DFT results

formula, symmetry, method, remark, "energy of mixing ΔE_mix (reference states: Ti₄N and Hf₄N, both in space group Cmmm) [meV atom⁻¹]"
Hf₂Ti₂N, Cmmm, LDA (VWN), doubtful: it includes the strain energy of another functional's geometry, 24.93